Simulation summary

At the DFT-r2SCAN level, the (110) face of MnP-type IrSi (Pnma, No. 62) (9.8 Å thick film) shows a DOS within ~0.2 eV of E_F of 0.347 states/eV per atom. According to PBEsol+U, the Ti_i^× defect in MgTi4O8 (I-4m2, No. 119) (supercell of 26 atoms) (remark: doubtful: a missing or small moment may come from starting with too little spin, or none) has a DOS within ~0.4 eV of E_F of 0.287 states/eV per atom.